PBEsol gives HfWB2 (Amm2) a volume of 11.2 Å³/atom.
PET-OMat-S (machine-learned potential) predicts that GaTaSe4 (Cmmm) has a volume of 24.9 Å³/atom.
optB88-vdW gives NbNi9Al2 (P4/mmm) (ε_[100] = +0.75%, uniaxial) a volume of 11.7 Å³/atom.
PBEsol predicts that Al4NPSb2 (R3m) (external pressure of 2 GPa) has a volume of 21.0 Å³/atom.